ordered Mo₀.₅W₀.₅O₂ (space group P4/mmm) | HISS | highest Γ-point phonon frequency of the simulation cell 755.4 1/cm | maximum spin magnetic moment on a single atom 1.498 Bohr magnetons
Cs₂Rb₂TlBr₅ (cesium rubidium thallium bromide) (space group C2) | LDA | highest Γ-point phonon frequency of the simulation cell 115.5 1/cm
Ag₂InCl₃ (silver indium chloride) (space group Immm) | r²SCAN | highest Γ-point phonon frequency of the simulation cell 226.1 1/cm
LuF₃ (lutetium fluoride) (space group P-3m1) | r²SCAN (remark: doubtful: two programs disagree under PBEsol) | highest Γ-point phonon frequency of the simulation cell 452.0 1/cm
CaBi2SO3 (space group Cm) | LDA | highest Γ-point phonon frequency of the simulation cell 469.6 1/cm
NaInSe₂ (sodium indium selenide) (space group I-42d) | GGA-PBEsol | highest Γ-point phonon frequency of the simulation cell 216.3 1/cm
CuMg₃Zn₂ intermetallic (space group Amm2) | SevenNet-0 (machine-learned potential) | highest Γ-point phonon frequency of the simulation cell 265.9 1/cm
YScNb2O8 (space group I-4) | r²SCAN | highest Γ-point phonon frequency of the simulation cell 793.7 1/cm
InBr₃ (indium(III) bromide) (space group C2/m) | SevenNet-l3i5+D3(BJ) (machine-learned potential) | highest Γ-point phonon frequency of the simulation cell 188.9 1/cm
Cs₂Mg₂CuAgSe₄ (space group C2/m) | r²SCAN | highest Γ-point phonon frequency of the simulation cell 341.2 1/cm
In₃BiTe₂ (indium bismuth telluride) (space group C2/m) | PET-OMAD-S (machine-learned potential) | highest Γ-point phonon frequency of the simulation cell 117.7 1/cm
Al₂GaB₂P₅ (space group Cm) | HSE | highest Γ-point phonon frequency of the simulation cell 707.5 1/cm | E_mix (ref. Al₃B₂P₅ and Ga₃B₂P₅, both Imm2) -1.305 meV/atom